Computed values

When the reaction N-H* + MoCl5 → N-MoCl4* + HCl on aminated m-HfO2(001) (3.8 μ-NH2 and 3.8 μ-OH per nm²) (10 Pa gas pressure, 1.06 nm² cell) is calculated with transition-state theory on rev-vdW-DF2//r2SCAN+rVV10 (remark: this method missed its lab check on sticking probabilities; other bonds change too; the adsorbed molecule has a nearly broken bond; the slab has a lower form; with estimated vibrations), the log10 of the net rate per site in s⁻¹, ignoring competing reactions (150 °C) is 2.2, the log10 of the net rate per site in s⁻¹, ignoring competing reactions (250 °C) is 3.5, the log10 of the net rate per site in s⁻¹, ignoring competing reactions (350 °C) is 2.9 and the log10 of the net rate per site in s⁻¹, ignoring competing reactions (450 °C) is 2.4.
When the reaction C4H11O3Si* + H2 → Si(nBu)(OH)3 + H* at a full inhibitor layer of butyltrihydroxysilane (bound by Si(nBu)(OH)3 → SiC4H11O3* + ½ H2; 5.4 per nm²) on bare W(110) (1.48 nm² cell) is calculated with rev-vdW-DF2//r2SCAN+rVV10 (remark: r2SCAN+rVV10 missed its lab check on layers' densities and losses), the reaction energy (from the separated reactants to the adsorbed products) is 1.12 eV, the reaction energy (from the separated reactants to the separated products) is 2.17 eV, the reaction energy (from the separated reactants to the separated products, with the surface annealed) is 1.72 eV and the desorption energy of the gaseous product is 1.06 eV.
We ran rev-vdW-DF2//r2SCAN+rVV10 on the reaction C4H7O2* + H2 → nPrCOOH + H* at a full inhibitor layer of butanoic acid (bound by nPrCOOH + OH* → C4H7O2* + H2O; 3.4 per nm²) on amorphous SiO2 with 4.1×10¹⁴ OH/cm² (1.45 nm² supercell) (remark: r2SCAN+rVV10 missed its lab check on layers' densities and losses; a lower path may exist; one patch of a glass that a learned potential made; the saddle covers only part of the step; the slab has a lower form) and found that its activation barrier (from the adsorbed state) is 1.49 eV and its transition-state energy (relative to the separated reactants) is 1.37 eV.
When the reaction O-[C6H11]* + MoO2Cl2 → O-MoOCl2(O[C6H11])* at a full inhibitor layer of 3-hexyne (bound by hexyne + H* → C6H11*; 2.8 per nm²) on (0001) surface of wurtzite CoO bearing 5.7 bridging OH groups per square nanometre, representing cobalt native oxide (10 Pa gas pressure, 1.40 nm² cell) is calculated with transition-state theory on rev-vdW-DF2//r2SCAN+rVV10 (remark: not checked against measurements; an unconfirmed saddle; its electronic state is in doubt; the product can fall back, so it assumes a further step that takes 1 s; this method nearly closes the oxide's gap; with estimated vibrations), the log10 of the net rate per site in s⁻¹, ignoring competing reactions (250 °C) is -12.8, the log10 of the net rate per site in s⁻¹, ignoring competing reactions (400 °C) is -12.9 and the log10 of the net rate per site in s⁻¹, ignoring competing reactions (550 °C) is -12.9.